Simulation summary

| crystal | symmetry | case | method | remark | surface energy [J/m²] |
|---|---|---|---|---|---|
| MoAgAsS (0001) surface | P63mc | - | r2SCAN+rVV10 | may be polar | 1.01 |
| La3GdO (111) surface | Pm-3m | - | r2SCAN+rVV10 | - | 0.99 |
| Ti4CrMnInAl (001) surface | P4/mmm | - | r2SCAN | - | 1.61 |
| BaV13O18 | R-3 | (02-21) surface | r2SCAN | - | 1.56 |